First-principles data

At the r2SCAN+rVV10 level, the etch step (*Ge)2(*GeH)Ge(OH) + HBr(g) → (*Ge)(*GeH)GeBr(OH) + *GeH (HBr breaking the Ge-Ge back bond) on OH/H-terminated Ge(100)-(2×1) (one of each per dimer, all OH on one side of the row) (reactive Ge, pre-reaction bond lengths O 1.80, Ge 2.44, Ge 2.45, Ge 2.52 Å, 2.44 Å bond broken, 1.28 nm² supercell) shows a length of the new Ge-Br bond in the product of 2.38 Å and a length of the new Ge-H bond in the product of 1.53 Å.